Computed values

Formula, Space group, Functional, Atomic volume [Å3/atom]
BaCu₂Si₂, I4/mmm, r²SCAN, 18.9
Nb2ReRu, Fm-3m, PBE, 16.2
MgHfF₆, Fm-3m, r²SCAN, 15.7
MgAl₂Te₄, I-4, r²SCAN, 32.9